Computed values

[PBEsol at r2SCAN's lattice] monoclinic HfO2 (No. 14), (In_Hf–S_O) defect complex, C1-symmetric defect at the 4-fold O site, q = +3: mean distance from S to 2 O neighbours (for the defect's S) = 1.618 Å